We ran LAK on r²SCAN geometries on an O atom (bonded to 2 In and 1 Ga; 4.00 Å from the defect) at an O vacancy (charge +2; the missing O was bonded to 1 In and 3 Zn; nearest metals In at 2.2 Å, Zn at 2.3 Å, Zn at 2.4 Å, Zn at 2.5 Å and Ga at 3.6 Å) in reduced-density amorphous InGaZnO$_{4}$ (ρ = 5.24 g cm⁻³) (remark: such values missed their lab check; a learned potential made the glass; includes a lasting rearrangement of the glass) and found that its C_Q(¹⁷O) is 1.95 MHz.